According to r2SCAN meta-GGA, monoclinic HgCd4MgSeS5 (Cm, No. 8) has an average bond length from Se to its 4 closest atoms of 2.606 Å and an average bond length from S to its 4 closest atoms of 2.545 Å.